DFT results

lanthanum copper bismuth antimonide La3Cu3BiSb3 (R3c), (11-20) surface plane by DFT-r2SCAN => ionization energy 4.4 eV